r2SCAN+rVV10 run on Br6CaCsTl in P312 finished: average volume per atom = 40 Å3/atom